Computed values

monoclinic Pd₅Te (space group C2/m) by r2SCAN+rVV10 (remark: doubtful: it includes the strain energy of another functional's geometry) -> formation energy -0.22 eV/atom
rhombohedral RaSnF₆ (space group R-3), neutral Liᵢ, 24-atom cell by GGA-PBEsol -> net spin moment of the cell 0.926 μB, largest spin moment on one atom 0.215 μB
(100)-oriented orthorhombic Mg₄Sn₃ surface (space group Immm), 4.9 Å film by MACE-MPA-0 (machine-learned potential) -> surface energy 0.56 J/m2
spinel CdIn2O4 (space group Fd-3m), Mo substituting for In, 1 in 8 by HSE (remark: doubtful: the moment doesn't fit the electron count, so bands are partly filled on this k-mesh) -> theoretical widest gap near the Fermi level 2.125 eV, theoretical gap between filled and empty levels 0.000 eV, net spin moment of the cell 2.75 μB, largest spin moment on one atom 1.845 μB
Sr2Pd4Sn3As (space group P-4m2), neutral Sn-on-Pd antisite (site 1 of 3), 30-atom cell, from the pure elements by HSE (remark: doubtful: it includes the strain energy of another functional's geometry) -> formation energy 1.17 eV
(001)-oriented monoclinic Ag₄Zn₂Ga₅ surface (space group C2/m), 12.6 Å film by r²SCAN (remark: doubtful) -> density of states within about 0.2 eV of the Fermi level 0.264 states/eV per atom
MoNi2Cu (space group P4/mmm), Zn substituting for Ni, 1 in 16 by r²SCAN -> lattice constant a 2.600 Å, lattice constant c 7.099 Å, mean distance from the doped site to its 12 nearest neighbours 2.602 Å, change in volume per atom 0.685 %
(100)-oriented tetragonal BaMnRhP₂ surface (space group I-4m2), 7.8 Å film by r²SCAN (remark: doubtful) -> surface energy 0.82 J/m2
(010)-oriented marcasite-type OsTe₂ surface, 6.4 Å film by HSEsol -> theoretical smallest direct gap 0.523 eV
(11-20)-oriented rhombohedral CoNiCu₂ surface (space group R-3m), 7.4 Å film by HSE (remark: doubtful: the cells may be in different spin or electronic states, so their differences needn't come from the stated change) -> magnetic moment 0.72 μB/atom
orthorhombic Ca₂IrRhAl (space group Imm2) by HSE -> volume 20.4 Å³/atom
(110)-oriented orthorhombic TlPbBr₃ surface (space group Cmcm), 12.4 Å film by GGA-PBEsol -> electron affinity 3.58 eV
cubic Cu₃AsS₄ (space group P-43m), Sc_{As}, 1 in 4 by SevenNet-l3i5 (machine-learned potential) -> substitution energy -3.79 eV
(110)-oriented monoclinic Sr₂SnS₃ surface (space group C2/c), 10.8 Å film by PBEsol+D3(BJ) -> electron affinity 2.02 eV
tetragonal FeCoPd₂ (space group I4/mmm) by GGA-PBEsol -> bulk modulus 205 GPa
trigonal CsNaPH (space group P3m1) by HISS -> theoretical smallest direct gap 2.280 eV